DFT results

compound, space group, functional, mean distance d_avg of the 3 nearest atoms from the Si site [angstrom]
K2SiO3, C2/c, PBE, 1.587